Calculated properties

compound, symmetry, system, functional, remark, result
Pt2Al3, P-3m1, "suspended (01-12)-oriented film, 1.06 nm in thickness,, 15-layer slab at 300 K, current in the [01-1-1] direction", RPBE on rescaled r2SCAN geometries, not checked against measurements, ballistic conductance per width 3.12 G₀/nm; ballistic conductance per cross-sectional area 0.226 ×10¹⁵ S/m²; ratio to the bulk's ballistic conductance per area 0.520; ratio to the bulk's conductivity (at the same constant relaxation time) 0.235
ZrSi2, Cmcm, "suspended (010)-oriented film, 4.71 nm in thickness,, atomic layers: 31, termination: Si on Zr (both faces), unrelaxed first interlayer spacing: 2.14 Å, temperature: 300 K, current direction: [001]", DFT-r2SCAN, not checked against measurements, ballistic conductance per width 22.5 G₀/nm; ballistic conductance per cross-sectional area 0.371 ×10¹⁵ S/m²; ratio to the bulk's ballistic conductance per area 0.991; ratio to the bulk's conductivity (at the same constant relaxation time) 0.907
CuAl2, I4/mcm, "suspended (110)-oriented film, 3.11 nm in thickness,, atomic layers: 29, termination: Al on both faces, as-cut spacing to next Al layer: 1.35 Å, adsorbate: ordered H on top face, coverage: 4.9 atoms/nm², temperature: 300 K, transport direction: [001]", PBEsol on rescaled r2SCAN geometries, not checked against measurements, ballistic conductance per width 29.8 G₀/nm; ballistic conductance per cross-sectional area 0.741 ×10¹⁵ S/m²; ratio to the bulk's ballistic conductance per area 0.648; ratio to the bulk's conductivity (at the same constant relaxation time) 0.527; ratio to the clean film's ballistic conductance (along the same crystal direction) 0.818
Pt, Fm-3m, "suspended (111)-oriented film, 0.68 nm in thickness,, 3 atomic layers thick, top surface covered by an ordered hydrogen overlayer at 7.5 atoms nm⁻², T = 300 K, current ∥ [1-21]", r2SCAN on rescaled PBEsol geometries, not checked against measurements, ballistic conductance per width (Fermi level shifted by -0.2 eV) 13.6 G₀/nm; ballistic conductance per width (Fermi level shifted by -0.1 eV) 13.1 G₀/nm; ballistic conductance per width (Fermi level shifted by +0.1 eV) 13.3 G₀/nm; ballistic conductance per width (Fermi level shifted by +0.2 eV) 12.5 G₀/nm
Nb, Im-3m, "free-standing 0.7 nm thick (110) film, 3 atomic layers, with 6.4 F atoms/nm² adsorbed in an ordered layer on the top face, 300 K, current along [001]", RPBE on rescaled r2SCAN geometries, not checked against measurements, ballistic conductance per width 11.6 G₀/nm; ballistic conductance per cross-sectional area 1.27 ×10¹⁵ S/m²; ratio to the bulk's ballistic conductance per area 0.672; ratio to the bulk's conductivity (at the same constant relaxation time) 0.602; ratio to the clean film's ballistic conductance (along the same crystal direction) 0.740
Ni, Fm-3m, "suspended (111)-oriented film, 1 nm in thickness,, 5-layer slab at 300 K, current in the [1-21] direction", DFT-PBEsol, not checked against measurements, ballistic conductance per width (Fermi level shifted by -0.2 eV) 19.9 G₀/nm; ballistic conductance per width (Fermi level shifted by -0.1 eV) 20.2 G₀/nm; ballistic conductance per width (Fermi level shifted by +0.1 eV) 21.2 G₀/nm; ballistic conductance per width (Fermi level shifted by +0.2 eV) 19.3 G₀/nm
Re, P63/mmc, "suspended (10-11)-oriented film, 0.63 nm in thickness,, 6 atomic layers thick, both Re surface layers 0.35 Å above the subsurface layer as cut, current in the [1-210] direction at 300 K", PBEsol + non-self-consistent spin-orbit coupling on rescaled r2SCAN geometries, not checked against measurements, ballistic conductance per width (Fermi level shifted by -0.2 eV) 9.77 G₀/nm; ballistic conductance per width (Fermi level shifted by -0.1 eV) 9.42 G₀/nm; ballistic conductance per width (Fermi level shifted by +0.1 eV) 10.6 G₀/nm; ballistic conductance per width (Fermi level shifted by +0.2 eV) 11.2 G₀/nm
AuAl2, Fm-3m, "suspended (111)-oriented film, 0.35 nm in thickness,, atomic layers: 3, termination: Al on Au (both faces), unrelaxed first interlayer spacing: 0.87 Å, temperature: 300 K, current direction: [1-21]", PBEsol + non-self-consistent spin-orbit coupling on rescaled r2SCAN geometries, not checked against measurements, ballistic conductance per width 4.42 G₀/nm; ballistic conductance per cross-sectional area 0.989 ×10¹⁵ S/m²; ratio to the bulk's ballistic conductance per area 1.43; ratio to the bulk's conductivity (at the same constant relaxation time) 1.51